Computed values

ordered In0.5Ga0.5AlSe3 in Pm, [001]–[010] shear strain: +1.5%; DFT (PBEsol); orientationally averaged effective hole mass (harmonic average): 0.728 m0; strain energy per atom: 0.049 meV/atom; shear component of the stress tensor: 0.041 GPa